Calculated properties

r2SCAN meta-GGA run on calcium rhodium zinc silicide CaRh2ZnSi in No. 107, pressurized to 5 GPa (remark: without LO-TO splitting) finished: ω_max(Γ) = 402 cm^-1
DFT (PBEsol) run on barium lutetium oxide Ba3Lu4O9 in No. 155, shear strain of +5.4% between the [11-20] and [1-100] directions (remark: without LO-TO splitting) finished: ω_max(Γ) = 679 cm^-1
PET-OMat-S (machine-learned potential) run on intermetallic ZnCuGaAl in No. 67 (remark: doubtful: it relaxed to a cell whose proportions differ from the given one's by over 8%; without LO-TO splitting) finished: ω_max(Γ) = 328 cm^-1
DFT (PBEsol) run on ScInN2 in Pmn21 (remark: without LO-TO splitting) finished: ω_max(Γ) = 618 cm^-1
GFN1-xTB (tight binding) run on In2PAs in P3m1 (remark: without LO-TO splitting) finished: ω_max(Γ) = 342 cm^-1
rVV10 run on SnClBr3 in No. 9, cell parameters taken from PtClBr3 (remark: without LO-TO splitting) finished: ω_max(Γ) = 323 cm^-1
DFT-LDA run on ordered Cd0.25Hg0.75Se0.5Te0.5 in No. 35 (remark: without LO-TO splitting) finished: ω_max(Γ) = 198 cm^-1
HSE06 hybrid DFT run on HfScB4 in P6/mmm (remark: without LO-TO splitting) finished: ω_max(Γ) = 848 cm^-1